| compound | space group | system | functional | remark | result |
|---|---|---|---|---|---|
| InRuSc2 | P4/mmm | - | RPBE | not checked against measurements | squared Drude plasma frequency (ħω_p)² along a 12.8 eV²; (ħω_p,c)² 25.4 eV² |
| Cu | Fm-3m | cleavage through a sheet of interstitial N in the (111) plane, 4.52 N per nm² or 1 per 4 primitive cells of the plane, neutral cell, cut between atomic planes 2.06 Å apart | r2SCAN | not checked against measurements | change in relaxed cleavage energy per nitrogen atom (energy of segregation from the crystal to the cleaved surface, negative means embrittlement) -0.70 eV; relative shift of the relaxed separation work from the pure-crystal value -16.1 %; relaxed work of separation W_sep (both surfaces combined) 2.64 J/m2 |
| 3C-SiC | F-43m | Sn-for-C substitution (SnC) | DD-RSH-CAM | - | closest tin–silicon distance, charge state +3 2.38 Å; distance of the Sn atom from the lattice site, charge +3 0.01 Å; closest tin–silicon distance, charge state +2 2.33 Å; distance of the Sn atom from the lattice site, charge +2 0.04 Å; closest tin–silicon distance, charge state +1 2.30 Å; distance of the Sn atom from the lattice site, charge +1 0.05 Å |
| uncovered MgO(100) surface | - | reaction Hf(NMe2)4 → Hf(NMe2)3* + NMe2* (dissociative adsorption), 1.41 nm² cell | RPBE//r2SCAN+rVV10 | not checked against measurements | adsorption energy before reaction (negative if bound) 0.97 eV |